Compound; System; Functional; Remark; CN_eff (cation layer 7 from the polarization's positive face); CN_eff (cation layer 8 from the polarization's positive face)
a free-standing (011) film of 8 cation layers cut from polar orthorhombic (Pca21) Hf0.5Zr0.5O2; polar axis c, Hf and Zr in alternate planes, with 5 H2O taken up on each face per 37 Å² cell; r2SCAN+rVV10; not checked against measurements; 6.6; 6.6
substrate-free HfO2 film with a thickness of 8 cation layers, cut parallel to the (011) plane of the polar Pca21 crystal; polar axis: c, cell area: 37 Å², adsorbed H2O: 1 per face, H⁺ moved from positive to negative face: 1; r2SCAN+rVV10; not checked against measurements; 6.7; 5.8
substrate-free ZrO2 film with a thickness of 8 cation layers, cut parallel to the (011) plane of the polar Pca21 crystal; polar axis [001], (1×2) surface cell of 76 Å² with 1 × (OH⁻ adsorbed on the P+ surface, H⁺ on the P− surface); r2SCAN+rVV10; not checked against measurements; 6.3; 5.3